First-principles data

Within r²SCAN-L, LuGa<sub>2</sub>Al<sub>2</sub> (space group I4/mmm, No. 139) ((001)-plane biaxial strain: -1%) (remark: doubtful) is found to have a density of states within about 0.2 eV of the Fermi level of 0.359 states/eV per atom.
Pd (palladium) (space group Im-3m, No. 229) was studied in DFT (LDA), where its density of states within about 0.2 eV of the Fermi level equals 1.181 states/eV per atom and its mean Fermi velocity equals 5.168 10⁵ m/s.
Within DFT-HSE06, Pu<sub>2</sub>Pt<sub>2</sub>Pb (space group P4/mbm, No. 127) is found to have a density of states within about 0.2 eV of the Fermi level of 0.433 states/eV per atom, a spin polarisation near the Fermi level of 18.99 % and a largest spin moment on one atom of 4.813 μB.
B2 ruthenium aluminide (space group Pm-3m, No. 221) (+1.5% shear, axes [001] and [110]) was studied in LAK, where its density of states within about 0.2 eV of the Fermi level equals 0.773 states/eV per atom, its mean Fermi velocity equals 5.686 10⁵ m/s, its energy relative to the unstrained cell equals 1.216 meV/atom and its shear stress equals 1.926 GPa.